First-principles data

| Formula | Case | Functional | Remark | log10 of the upper-bound first-order rate constant (s⁻¹) in the high-pressure limit at 200 °C | log10 of the upper-bound first-order rate constant (s⁻¹) in the high-pressure limit at 300 °C | log10 of the upper-bound first-order rate constant (s⁻¹) in the high-pressure limit at 400 °C |
|---|---|---|---|---|---|---|
| gas-phase reaction MoCl2 → MoCl + Cl | - | a collision-limit estimate on CCSD(T)//PBE0-D3(BJ) | not checked against measurements | -26.1 | -18.8 | -13.6 |
| gas-phase reaction SiCl(OMe)3 → Si(OMe)3 + Cl | - | a collision-limit estimate on PBE0-D3(BJ) | not checked against measurements | -36.8 | -27.4 | -20.7 |
| gas-phase reaction MoCp(CO)2(NO) → Mo(CO)2(NO) + Cp | - | a collision-limit estimate on r2SCAN-D4//PBE0-D3(BJ) | not checked against measurements | -31.0 | -21.9 | -15.5 |
| gas-phase reaction AuCl(CO) → AuCl + CO | - | a collision-limit estimate on PBE0-D3(BJ) | not checked against measurements | -7.6 | -3.2 | -0.1 |
| gas-phase reaction ZrCl3(Me-amd) → ZrCl2(Me-amd) + Cl | Me-amd: N,N'-dimethylacetamidinato | a collision-limit estimate on PBE0-D3(BJ) | not checked against measurements | -34.0 | -25.2 | -19.1 |
| the gas-phase reaction AlF3 → AlF2 + F | - | a collision-limit estimate on PBE0-D3(BJ) | not checked against measurements | -50.4 | -38.5 | -30.2 |
| gas-phase reaction GeH2Et2 → GeH2Et + Et | - | a collision-limit estimate on PBE0-D3(BJ) | not checked against measurements | -13.1 | -7.3 | -3.2 |
| gas-phase reaction Al(allyl)Me2 → AlMe2 + allyl | - | a collision-limit estimate on CCSD(T)//PBE0-D3(BJ) | not checked against measurements; the program warned about an electronic state | -12.9 | -7.4 | -3.5 |